First-principles data

We ran r2SCAN+rVV10//rev-vdW-DF2 on the reaction Co(tmeda)Cl2* + H* → Co(tmeda)Cl* + HCl* on Co/Si-terminated CoSi(100) (tmeda: tetramethylethylenediamine) (remark: this method puts whole depositions too far uphill; the energy of spin polarization is rev-vdW-DF2's; the slab's lower magnetic state isn't used) and found that its surface reaction energy ΔE, each adsorbate in its own cell is 1.24 eV.
We ran r2SCAN+rVV10//rev-vdW-DF2 on the reaction CH3CH2C(O)CCCHCHCH* + O* → CH3CH2C(O)CCCHCHC* + OH* on Mo(321) (remark: not checked against measurements) and found that its surface reaction energy ΔE, each adsorbate in its own cell is 0.24 eV.
We ran r2SCAN+rVV10 on the etch step (*O)3Si(OH) + HF(g) → (*O)2SiF(OH) + *OH (HF breaking the Si-O back bond) on amorphous SiO2 surface with 1.4 free OH/nm² (Si center with Si-O distances of 1.62, 1.64, 1.64 and 1.66 Å before reaction, 1.64 Å bond cleaved, 1.45 nm² simulation cell) (remark: not checked against measurements; one patch of a glass that a learned potential made; one site of one small amorphous model; the surface is metastable, as it has a lower form) and found that its ΔE_rxn from isolated reactants to product is -0.16 eV and its energy of reaction from isolated reactants to product at the most favorable site sampled is -2.32 eV.
When the reaction TiF2* + H* → TiF* + HF* on Si-terminated C54-TiSi2(111) is calculated with r2SCAN+rVV10//rev-vdW-DF2 (remark: this method puts whole depositions too far uphill), the surface reaction energy ΔE, each adsorbate in its own cell is 1.33 eV.
When the dissociation of adsorbed Al(CH3)Cl2 into adsorbed Al(CH3)Cl and Cl on Ru(0001) is calculated with rev-vdW-DF2 (remark: this method puts whole depositions too far uphill; a bond is so stretched that an adsorbate may be little more than its pieces), the surface reaction energy ΔE, each adsorbate in its own cell is -0.09 eV.
We ran ωB97M-V//r2SCAN+rVV10 on the ligand transfer F* + HCl → Cl* + HF, which hands Cl to a top Ga atom (originally bonded to 5 F) on 5-fold site on the GaF3(01-12) surface (periodic surface cell, 2.01 nm² in area) (remark: not checked against measurements; the ligand ends on another atom) and found that its reaction energy from the separated reactants to the separated products is -0.26 eV.
We ran rev-vdW-DF2 on W(C6H6)* → W* + C6H6* on Si-terminated WSi2(112) in its tetragonal structure (remark: this method puts whole depositions too far uphill) and found that its surface reaction energy ΔE, each adsorbate in its own cell is 1.78 eV.
We ran optB88-vdW//r2SCAN+rVV10 on the reaction Si-H* + B2H6 → Si-B2H5* + H2 on H-terminated Si(110) (one H per top-layer Si atom) (1.25 nm² of surface per supercell) (remark: not checked against measurements; the gaseous product is hardly bound there) and found that its final-state energy with products adsorbed, relative to reactants at infinite separation is 1.07 eV.
We ran HSE06-D3(BJ)//r2SCAN+rVV10 on the reaction N-H* + Hf(NO3)4 → N-Hf(NO3)3* + HNO3 on AlN(0001), with NH2 on three in four of the top Al atoms and NH3 on the rest (1.00 nm² cell) (remark: not checked against measurements; the polar slab has an unscreened field) and found that its reaction energy from the separated reactants to the separated products is -0.46 eV.
We ran RPBE//r2SCAN+rVV10 on the reaction CH3* + H* → CH4(g) (recombinative desorption) at two neighbouring rebonded atoms at a step's foot (Si-CH3 and Ge-H) on otherwise clean Si(001)-2×1 with rebonded SB steps (4.73 nm² cell) (remark: not checked against measurements; other bonds change too; the steps were kept buckled, though a level form with spins is lower in some methods) and found that its reaction energy to the separated products is 0.89 eV, its ΔE_rxn (adsorbed products, before desorption) is 0.94 eV and its E_des of the gaseous product is -0.05 eV.
We ran r2SCAN+rVV10//rev-vdW-DF2 on the reaction CH3OH* → CH2OH* + H* on Ir(111) precovered with 3.9 F per nm² (1.03 nm² cell) (remark: not checked against measurements) and found that its surface reaction energy ΔE, each adsorbate in its own cell is -0.12 eV.
When the dissociation of adsorbed CCHCHCCHC to adsorbed CHCCHCHC and C on the Rh(111) surface with atomic iodine preadsorbed at a coverage of 3.0 nm⁻² (slab area 1.01 × 10⁻¹⁴ cm² per cell) is calculated with r2SCAN+rVV10//rev-vdW-DF2 (remark: not checked against measurements; the slab's lower magnetic state isn't used), the surface reaction energy ΔE, each adsorbate in its own cell is -0.09 eV.
We ran r2SCAN+rVV10 on the reaction La-O + HF → La-F + H-O of one molecule with one La-O bond in glassy La2Si2O7 (min. found across such bonds) (remark: this method missed its lab check on reaction energies; a learned potential made the glass; the search is unsure in glasses with a metal; the attacked bond doesn't fully break) and found that its energy of the product minus that of the free molecule plus the empty glass is -2.69 eV.
We ran r2SCAN+rVV10 on the reaction OH* + iPrOH → OiPr* + H2O (iPrOH = isopropanol) on a-HfO2 with an OH site density of 6.7 sites/nm² (1.19 nm² of surface per supercell) (remark: not checked against measurements; one patch of a glass that a learned potential made) and found that its final-state energy with products adsorbed, relative to reactants at infinite separation is -1.10 eV, its reaction energy from the separated reactants to the separated products is -0.10 eV and its product desorption energy is 1.00 eV.
When the reaction Mo(CH3NCH2)(N(CH3)2)3* → Mo(N(CH3)2)3* + CH3NCH2* on Si-terminated Mo3Si(110) is calculated with optB88-vdW//rev-vdW-DF2 (remark: this method puts whole depositions too far uphill), the surface reaction energy ΔE, each adsorbate in its own cell is -1.07 eV.